First-principles data

- orthorhombic Al6Ni5 [Immm, No. 71]: DFT (r2SCAN) energy of formation -0.64 eV per atom
- tetragonal GaNaTe2 [I4/mcm, No. 140]: hybrid DFT (HSE06) calculated band gap 0.93 eV
- triclinic niobium trisulfide: DFT (r2SCAN) volume 20.0 Å³ per atom
- tetragonal In2SiS [I-42d, No. 122]: HSE06+D3 net moment 0.00 μB per atom
- Cs3IO5 [Cmcm]: DFT (r2SCAN) volume 22.1 Å³ per atom
- perovskite lanthanum scandate, face: (0 1 0): DFT (r2SCAN) surface energy of the lowest termination of (010) 1.40 J/m²
- orthorhombic Co2Ge (dicobalt germanide) [Pnma, No. 62]: r2SCAN, from the Fermi surface mean plasma frequency 3.26 eV
- rhombohedral ScAg3Cl6 [R-3, No. 148]: hybrid DFT (HSE06) calculated least direct gap 4.35 eV
- M′-type neodymium tantalate: hybrid DFT (HSE06) energy of formation -3.33 eV per atom
- scheelite-type scandium vanadate, Zr-on-vanadium substitution: r2SCAN, against HSE06's band edges defect's donor level, below the conduction-band bottom 3.22 eV, defect's acceptor level, above the valence-band top 0.86 eV, defect's deepest level, from the nearer band edge 0.86 eV
- rhombohedral GeAs2Te4 [R-3m, No. 166]: r2SCAN+D4 barrier to sliding 1.90 meV/Å², barrier to sliding, at the harder gap if there are two 1.90 meV/Å²
- trigonal Ti2CaN3 [P-3m1, No. 164]: DFT (r2SCAN) net moment 0.00 μB per atom